First-principles data

Compound & Symmetry & Case & Functional & Remark & Result \\
\hline
NiAs-type CrTe & P63/mmc & (10-10) surface, 10.7 Å film & GGA-PBE & - & specific surface energy 0.42 J m⁻² \\
CuGaI4 & C2/m & sheet, 1 layer & PBE+D3(BJ) & - & avg. NN distance r$_{NN}$ 2.802 Å; vertical distance between the top and bottom atoms 3.405 Å; unit-cell parameter a 3.995 Å; cell parameter along the b axis 6.901 Å \\
BiCo & P6$_3$/mmc, No. 194 & neutral vacancy on the Bi sublattice (V$_\text{Bi}$), 32-atom simulation cell & r²SCAN & - & density of states N(E) averaged over approximately E$_F$ ± 0.4 eV 1.001 states/eV per atom \\
Ge3Si3N8 & R-3m & neutral Ge vacancy (4-fold site), 28-atom cell, from the pure elements & GGA-PBE & doubtful: it includes the strain energy of another functional's geometry & ΔE$_f$ 7.55 eV \\